DFT-PBEsol gives a (100)-oriented LaRu2Si2 surface [I4/mmm] (d_slab = 4.2 Å) a density of states within about 0.2 eV of the Fermi level of 0.804 states/eV per atom.
hybrid DFT (HSE06) predicts that a neutral Rb vacancy in Rb4MoS4 [P-43m] (36-atom cell) (remark: doubtful) has a calculated widest gap near the Fermi level of 1.034 eV, a calculated gap between filled and empty levels of 0.511 eV, a net spin moment of the cell of 5 μB and a largest spin moment on one atom of 1.144 μB.
PBE+D3(BJ) gives a (11-20) film of AgAl (about 9 Å thick, with Ga for the outermost Al) a calculated band gap of 0.00 eV.
DFT (LDA) gives 2H-SnS2 [P-3m1] a volume of 21.4 Å³ per atom.
SevenNet-l3i5 (machine-learned potential) gives a (100)-oriented As3GaIn2 surface [Imm2] (d_slab = 6.3 Å) a surface energy of 0.47 J/m².
DFT (LDA) gives a (11-20)-oriented hcp Y surface [P63/mmc] (d_slab = 5.4 Å) (remark: doubtful: it includes the strain energy of another functional's geometry) a surface energy of 1.18 J/m².
SevenNet-l3i5 (machine-learned potential) predicts that La2OSe2 [Pnma] has a volume of 25.6 Å³ per atom.
hybrid DFT (HSE06) predicts that GeSi [Imm2] has a calculated widest gap near the Fermi level of 0.525 eV and a calculated gap between filled and empty levels of 0.525 eV. Experimentally, Si0.5Ge0.5 (alloy, amorphous) has an optical gap of 1.45 eV (film, hydrogenated a-Si,Ge:H, about 50 at.% Ge, glow discharge, Tauc plot).